DFT results

1. Mo₂La₂O₇ (Pnnm): r2SCAN+U electric field gradient Vzz at La -11.7 ×10²¹ V/m², La quadrupolar asymmetry parameter ηQ 0.67, unsigned quadrupole coupling constant (QCC) of La 58.3 MHz, highest ν_NQR(La) 11.9 MHz, electric field gradient Vzz at Mo -9.71 ×10²¹ V/m², Mo quadrupolar asymmetry parameter ηQ 0.27
2. Hg₂AgAsO₄ (Pbam): r²SCAN electric field gradient Vzz at Ag 6.33 ×10²¹ V/m², Ag quadrupolar asymmetry parameter ηQ 0.16, electric field gradient Vzz at As -3.30 ×10²¹ V/m², As quadrupolar asymmetry parameter ηQ 0.52, unsigned quadrupole coupling constant (QCC) of As 24.8 MHz, highest ν_NQR(As) 12.9 MHz
3. Zn₅PdLa₂ (Cmcm): r²SCAN electric field gradient Vzz at Pd 14.1 ×10²¹ V/m², Pd quadrupolar asymmetry parameter ηQ 0.23, unsigned quadrupole coupling constant (QCC) of Pd 225 MHz, highest ν_NQR(Pd) 66.7 MHz
4. InSr₂SbO₆ (Fm-3m): r²SCAN electric field gradient Vzz at Sr 0.00 ×10²¹ V/m², electric field gradient Vzz at In 0.00 ×10²¹ V/m², electric field gradient Vzz at Sb 0.00 ×10²¹ V/m², electric field gradient Vzz at O 9.34 ×10²¹ V/m², O quadrupolar asymmetry parameter ηQ 0.00, unsigned quadrupole coupling constant (QCC) of O 5.78 MHz
5. PdCu₂Te₄ (Imma): r²SCAN electric field gradient Vzz at Pd -2.62 ×10²¹ V/m², Pd quadrupolar asymmetry parameter ηQ 0.30, unsigned quadrupole coupling constant (QCC) of Pd 41.7 MHz, highest ν_NQR(Pd) 12.3 MHz
6. RuScGe (P-62m): r²SCAN electric field gradient Vzz at Sc -1.35 ×10²¹ V/m², Sc quadrupolar asymmetry parameter ηQ 0.47, unsigned quadrupole coupling constant (QCC) of Sc 7.17 MHz, highest ν_NQR(Sc) 1.50 MHz, electric field gradient Vzz at Ru 8.04 ×10²¹ V/m², Ru quadrupolar asymmetry parameter ηQ 0.34
7. FeNd₂BaS₅ (I4/mcm): r²SCAN electric field gradient Vzz at Ba -3.97 ×10²¹ V/m², Ba quadrupolar asymmetry parameter ηQ 0.00, unsigned quadrupole coupling constant (QCC) of Ba 22.7 MHz, highest ν_NQR(Ba) 11.3 MHz, electric field gradient Vzz at Fe -4.46 ×10²¹ V/m², Fe quadrupolar asymmetry parameter ηQ 0.00
8. Al₇Ga₄Zn (P-3m1): r²SCAN electric field gradient Vzz at Zn -2.22 ×10²¹ V/m², Zn quadrupolar asymmetry parameter ηQ 0.00, unsigned quadrupole coupling constant (QCC) of Zn 6.56 MHz, highest ν_NQR(Zn) 1.97 MHz